Calculated properties

With HSE06 on r²SCAN+rVV10 geometries, we obtain for monolayer CuInP2S6 in the CuInP2S6-type structure (uniform polarization reversal at fixed lattice) (remark: not checked against measurements; not at this method's own saddle) a switching barrier of 243.30 meV per 10-atom cell.